DFT results

Calculations on an added N atom at a regular Ge-Ge bond near the GeO2/Ge(001) interface (1.1 Å deep in Ge, measured from interface 1) with HSE06 hybrid DFT (remark: one site in one model; the defect moves or rebonds away from this site; includes a wider rearrangement of the stack; not checked against measurements) yield a nitrogen binding energy referenced to the free atom for a Fermi level at the germanium valence band edge (positive when bound) of 3.75 eV and a dissociation energy to release a free N atom with the Fermi level at midgap of Ge (positive if bound) of 3.42 eV. Calculations on an O vacancy–N complex near the amorphous Al2O3/bixbyite In2O3(001) interface (in bixbyite In2O3, 2.4 Å from interface 1) with r2SCAN meta-GGA (remark: one site in one model; the passivant doesn't stay bonded at the defect; includes a wider rearrangement of the stack; an unsure charge correction; not checked against measurements) yield a binding energy EB of N (free-atom reference, εF = E_VBM of cubic bixbyite In2O3, positive for exothermic binding) of 4.18 eV.